Crystal & Space group & Theory & Result \\
\hline
orthorhombic Zr3NbC4 & Cmmm, orthorhombic & DFT (r2SCAN) & electric field gradient Vzz at Nb 2.18 ×10²¹ V/m²; Nb quadrupolar asymmetry parameter ηQ 0.92; magnitude of e²qQ/h at the Nb site 16.9 MHz; frequency of the uppermost Nb NQR line 2.61 MHz \\
hexagonal Hf7Co3 & P6_3mc, hexagonal & DFT (r2SCAN) & electric field gradient Vzz at Co 9.09 ×10²¹ V/m²; Co quadrupolar asymmetry parameter ηQ 0.22; magnitude of e²qQ/h at the Co site 92.3 MHz; frequency of the uppermost Co NQR line 19.7 MHz \\
orthorhombic Zr3Zn2Al & Cmmm, orthorhombic & DFT (r2SCAN) & electric field gradient Vzz at Zn -0.77 ×10²¹ V/m²; Zn quadrupolar asymmetry parameter ηQ 0.09; magnitude of e²qQ/h at the Zn site 2.26 MHz; frequency of the uppermost Zn NQR line 0.676 MHz; electric field gradient Vzz at Al 0.97 ×10²¹ V/m²; Al quadrupolar asymmetry parameter ηQ 0.40 \\
triclinic Pd(PO4)(OH) & P-1, triclinic & DFT (r2SCAN) & electric field gradient Vzz at H 2.95 ×10²¹ V/m²; H quadrupolar asymmetry parameter ηQ 0.16; magnitude of e²qQ/h at the H site 0.204 MHz; frequency of the uppermost H NQR line 0.161 MHz; electric field gradient Vzz at P 1.65 ×10²¹ V/m²; P quadrupolar asymmetry parameter ηQ 0.41 \\
GdCBr & C2/m & r2SCAN+rVV10 & electric field gradient Vzz at Br 2.91 ×10²¹ V/m²; Br quadrupolar asymmetry parameter ηQ 0.05; magnitude of e²qQ/h at the Br site 21.7 MHz; frequency of the uppermost Br NQR line 10.9 MHz \\
rhombohedral MoTeS & R3m, rhombohedral & r2SCAN+rVV10 & electric field gradient Vzz at Mo -5.88 ×10²¹ V/m²; Mo quadrupolar asymmetry parameter ηQ 0.00; magnitude of e²qQ/h at the Mo site 3.13 MHz; frequency of the uppermost Mo NQR line 0.938 MHz; electric field gradient Vzz at Te -22.0 ×10²¹ V/m²; Te quadrupolar asymmetry parameter ηQ 0.00 \\
tetragonal TmCu2Ge2 & I4/mmm, tetragonal & DFT (r2SCAN) & electric field gradient Vzz at Cu -0.82 ×10²¹ V/m²; Cu quadrupolar asymmetry parameter ηQ 0.00; magnitude of e²qQ/h at the Cu site 4.38 MHz; frequency of the uppermost Cu NQR line 2.19 MHz; electric field gradient Vzz at Ge 5.13 ×10²¹ V/m²; Ge quadrupolar asymmetry parameter ηQ 0.00 \\
SrZnIn2 & Cmcm & DFT (r2SCAN) & electric field gradient Vzz at Sr 1.85 ×10²¹ V/m²; Sr quadrupolar asymmetry parameter ηQ 0.60; magnitude of e²qQ/h at the Sr site 13.7 MHz; frequency of the uppermost Sr NQR line 2.21 MHz; electric field gradient Vzz at Zn -1.19 ×10²¹ V/m²; Zn quadrupolar asymmetry parameter ηQ 0.58 \\
trigonal LaTiTeO6 & P312, trigonal & DFT (r2SCAN) & electric field gradient Vzz at La -5.66 ×10²¹ V/m²; La quadrupolar asymmetry parameter ηQ 0.00; magnitude of e²qQ/h at the La site 28.2 MHz; frequency of the uppermost La NQR line 6.04 MHz; electric field gradient Vzz at Ti 1.00 ×10²¹ V/m²; Ti quadrupolar asymmetry parameter ηQ 0.00 \\
orthorhombic V2Pd6Zn & Fmmm, orthorhombic & DFT (r2SCAN) & electric field gradient Vzz at V -1.58 ×10²¹ V/m²; V quadrupolar asymmetry parameter ηQ 0.45; magnitude of e²qQ/h at the V site 1.98 MHz; frequency of the uppermost V NQR line 0.416 MHz; electric field gradient Vzz at Zn 1.24 ×10²¹ V/m²; Zn quadrupolar asymmetry parameter ηQ 0.78 \\
monoclinic WNi2Ir2 & C2/m, monoclinic & DFT (r2SCAN) & electric field gradient Vzz at W 12.5 ×10²¹ V/m²; W quadrupolar asymmetry parameter ηQ 0.61; electric field gradient Vzz at Ni 1.26 ×10²¹ V/m²; Ni quadrupolar asymmetry parameter ηQ 0.51; magnitude of e²qQ/h at the Ni site 4.96 MHz; frequency of the uppermost Ni NQR line 2.58 MHz \\
tetragonal YSc2In & P4/mmm, tetragonal & DFT (r2SCAN) & electric field gradient Vzz at Y 0.66 ×10²¹ V/m²; Y quadrupolar asymmetry parameter ηQ 0.00; electric field gradient Vzz at Sc -1.52 ×10²¹ V/m²; Sc quadrupolar asymmetry parameter ηQ 0.36; magnitude of e²qQ/h at the Sc site 8.08 MHz; frequency of the uppermost Sc NQR line 1.71 MHz \\
monoclinic MnCu2Au2 & C2/m, monoclinic & DFT (r2SCAN) & electric field gradient Vzz at Mn 2.23 ×10²¹ V/m²; Mn quadrupolar asymmetry parameter ηQ 0.01; magnitude of e²qQ/h at the Mn site 17.8 MHz; frequency of the uppermost Mn NQR line 5.34 MHz; electric field gradient Vzz at Cu -0.86 ×10²¹ V/m²; Cu quadrupolar asymmetry parameter ηQ 0.90 \\
tetragonal Sc2CoIr3Si4 & P-4m2, tetragonal & DFT (r2SCAN) & electric field gradient Vzz at Sc 2.10 ×10²¹ V/m²; Sc quadrupolar asymmetry parameter ηQ 0.09; magnitude of e²qQ/h at the Sc site 11.1 MHz; frequency of the uppermost Sc NQR line 2.39 MHz; electric field gradient Vzz at Co -1.69 ×10²¹ V/m²; Co quadrupolar asymmetry parameter ηQ 0.00 \\
Tl2HgGeCl6 & P-1 & r2SCAN+rVV10 & electric field gradient Vzz at Tl -5.45 ×10²¹ V/m²; Tl quadrupolar asymmetry parameter ηQ 0.11; electric field gradient Vzz at Ge 0.23 ×10²¹ V/m²; Ge quadrupolar asymmetry parameter ηQ 0.49; magnitude of e²qQ/h at the Ge site 1.08 MHz; frequency of the uppermost Ge NQR line 0.177 MHz \\
monoclinic Sr2MgIn3 & Cm, monoclinic & DFT (r2SCAN) & electric field gradient Vzz at Mg 0.91 ×10²¹ V/m²; Mg quadrupolar asymmetry parameter ηQ 0.18; magnitude of e²qQ/h at the Mg site 4.36 MHz; frequency of the uppermost Mg NQR line 1.30 MHz \\
rhombohedral AgBiIn4Se8 & R3m, rhombohedral & r2SCAN+rVV10 & electric field gradient Vzz at Ag -2.66 ×10²¹ V/m²; Ag quadrupolar asymmetry parameter ηQ 0.00; electric field gradient Vzz at Bi -5.97 ×10²¹ V/m²; Bi quadrupolar asymmetry parameter ηQ 0.00; magnitude of e²qQ/h at the Bi site 61.0 MHz; frequency of the uppermost Bi NQR line 10.2 MHz \\
orthorhombic Ce3NS3 & Pnma, orthorhombic & DFT (r2SCAN) & electric field gradient Vzz at N 0.66 ×10²¹ V/m²; N quadrupolar asymmetry parameter ηQ 0.68; magnitude of e²qQ/h at the N site 0.326 MHz; frequency of the uppermost N NQR line 0.300 MHz \\
Cu2BeSnSe4 & I-4 & DFT (r2SCAN) & electric field gradient Vzz at Se 25.3 ×10²¹ V/m²; Se quadrupolar asymmetry parameter ηQ 0.23 \\
cubic NbFe4Pt & F-43m, cubic & DFT (r2SCAN) & electric field gradient Vzz at Nb 0.00 ×10²¹ V/m²; electric field gradient Vzz at Fe -5.63 ×10²¹ V/m²; Fe quadrupolar asymmetry parameter ηQ 0.00; electric field gradient Vzz at Pt 0.00 ×10²¹ V/m² \\
C24H46Cl2P2Pt & P-1 & r2SCAN+rVV10 & electric field gradient Vzz at P -5.56 ×10²¹ V/m²; P quadrupolar asymmetry parameter ηQ 0.23; electric field gradient Vzz at Cl 22.5 ×10²¹ V/m²; Cl quadrupolar asymmetry parameter ηQ 0.16; magnitude of e²qQ/h at the Cl site 44.4 MHz; frequency of the uppermost Cl NQR line 22.3 MHz \\
monoclinic NiIrSe4 & C2/m, monoclinic & r2SCAN+rVV10 & electric field gradient Vzz at Ni 1.72 ×10²¹ V/m²; Ni quadrupolar asymmetry parameter ηQ 0.55; magnitude of e²qQ/h at the Ni site 6.72 MHz; frequency of the uppermost Ni NQR line 3.53 MHz \\
MgVPd2 & P4/mmm & DFT (r2SCAN) & electric field gradient Vzz at Mg -0.28 ×10²¹ V/m²; Mg quadrupolar asymmetry parameter ηQ 0.69; magnitude of e²qQ/h at the Mg site 1.37 MHz; frequency of the uppermost Mg NQR line 0.382 MHz; electric field gradient Vzz at V 3.31 ×10²¹ V/m²; V quadrupolar asymmetry parameter ηQ 0.32 \\
tetragonal RaGa2Te4 & I422, tetragonal & r2SCAN+rVV10 & electric field gradient Vzz at Te -37.1 ×10²¹ V/m²; Te quadrupolar asymmetry parameter ηQ 0.37 \\
tetragonal LiLa2AgO2S2 & P-4m2, tetragonal & DFT (r2SCAN) & electric field gradient Vzz at Li -0.021 ×10²¹ V/m²; Li quadrupolar asymmetry parameter ηQ 0.00; magnitude of e²qQ/h at the Li site 0.020 MHz; frequency of the uppermost Li NQR line 0.010 MHz; electric field gradient Vzz at Ag -1.92 ×10²¹ V/m²; Ag quadrupolar asymmetry parameter ηQ 0.00 \\
triclinic C10H9NO2Se & P-1, triclinic & r2SCAN+rVV10 & electric field gradient Vzz at N -7.57 ×10²¹ V/m²; N quadrupolar asymmetry parameter ηQ 0.35; magnitude of e²qQ/h at the N site 3.74 MHz; frequency of the uppermost N NQR line 3.14 MHz; electric field gradient Vzz at Se -67.9 ×10²¹ V/m²; Se quadrupolar asymmetry parameter ηQ 0.82 \\
YNiPt & P-62m & DFT (r2SCAN) & electric field gradient Vzz at Y 5.18 ×10²¹ V/m²; Y quadrupolar asymmetry parameter ηQ 0.71 \\
monoclinic Ag3GeSe2S2 & C2, monoclinic & DFT (r2SCAN) & electric field gradient Vzz at S 12.0 ×10²¹ V/m²; S quadrupolar asymmetry parameter ηQ 0.07; magnitude of e²qQ/h at the S site 20.2 MHz; frequency of the uppermost S NQR line 10.1 MHz \\
cubic TcTeS & F-43m, cubic & DFT (r2SCAN) & electric field gradient Vzz at Tc -2.07 ×10²¹ V/m²; Tc quadrupolar asymmetry parameter ηQ 0.00; magnitude of e²qQ/h at the Tc site 6.45 MHz; frequency of the uppermost Tc NQR line 1.08 MHz; electric field gradient Vzz at Te -7.52 ×10²¹ V/m²; Te quadrupolar asymmetry parameter ηQ 0.00 \\
trigonal TiV3Ga2C2 & P3m1, trigonal & DFT (r2SCAN) & electric field gradient Vzz at Ti 2.53 ×10²¹ V/m²; Ti quadrupolar asymmetry parameter ηQ 0.00; magnitude of e²qQ/h at the Ti site 15.1 MHz; frequency of the uppermost Ti NQR line 3.24 MHz \\
Sr3Mg2In9 & Immm & DFT (r2SCAN) & electric field gradient Vzz at Mg 0.30 ×10²¹ V/m²; Mg quadrupolar asymmetry parameter ηQ 0.47; magnitude of e²qQ/h at the Mg site 1.46 MHz; frequency of the uppermost Mg NQR line 0.422 MHz \\
monoclinic ZrCu4Al2 & P2_1/m, monoclinic & DFT (r2SCAN) & electric field gradient Vzz at Zr 3.15 ×10²¹ V/m²; Zr quadrupolar asymmetry parameter ηQ 0.27; magnitude of e²qQ/h at the Zr site 13.4 MHz; frequency of the uppermost Zr NQR line 3.97 MHz \\